## alpha-Al$_2$O$_3$ (R$\bar{3}$c), complex formed by Ca on the Al site and Zr on the Al site (Ca$_{Al}$–Zr$_{Al}$), charge +1, spin 1/2, about C1 symmetry, nucleus: Al with 6 O at 1.79 to 2.19 Å, 2.19 Å from the atom with the most spin
DD-PBE0 on HSE06 geometries results
remark: the isotropic part lacks core polarization
isotropic ²⁷Al hyperfine coupling a: -25.2 MHz
axial ²⁷Al hyperfine coupling b (A∥ = a + 2b): 0.56 MHz

## wurtzite AlN (P63mc), W on Al's site, charge +2, spin 1/2, about Cs symmetry, nucleus: Al with 4 N at 1.85 to 1.99 Å, 3.05 Å from the atom with the most spin, mean of 2 alike
PBEsol on HSE06 geometries results
remark: the isotropic part lacks core polarization
isotropic ²⁷Al hyperfine coupling a: 9.08 MHz
axial ²⁷Al hyperfine coupling b (A∥ = a + 2b): 0.65 MHz